At the r²SCAN on r²SCAN+rVV10 geometries level, a surface Rh atom (bonded to 9 Rh, and to I of the adsorbate; level with the adsorbate-free surface's top heavy atom; one of 9 alike) beside reacted SiI4 (split into ISi (on Rh) and 3 × I (on Rh)) on bare Rh(111) surface (at a coverage of 1.01/nm²) (remark: other products may be lower) shows a ground-state Bader charge of Rh of 0.00 e, a Bader charge of Rh with the core hole (hole charge included) of -0.11 e and a highest minus lowest initial-state Rh 3d5/2 core-level shift (CLS) among like atoms of 0.06 eV.